the SnS-type GeSe monolayer (uniaxial strain ε = +4% (zigzag), other in-plane axis fixed, optimized from a polar initial guess) was studied in DFT (r2SCAN) (remark: not checked against measurements), where its a_armchair equals 4.753 angstrom, its lattice parameter (zigzag) equals 3.903 angstrom, its thickness measured from the bottom atomic plane to the top atomic plane equals 2.59 angstrom, its polar displacement of the metal atoms along the armchair direction equals 0.671 angstrom, its in-plane P_2D equals 474 pC/m and its effective charge from the dipole moment per metal atom divided by its polar displacement equals 4.1 e. Within r2SCAN+rVV10, the SnS-type SnSe monolayer (biaxial strain of +4%, optimized from a polar starting geometry) (remark: not checked against measurements) is found to have an a_armchair of 4.661 angstrom, a lattice parameter (zigzag) of 4.343 angstrom, a thickness measured from the bottom atomic plane to the top atomic plane of 2.84 angstrom, a polar displacement of the metal atoms along the armchair direction of 0.509 angstrom, an in-plane P_2D of 335 pC/m and an effective charge from the dipole moment per metal atom divided by its polar displacement of 4.2 e.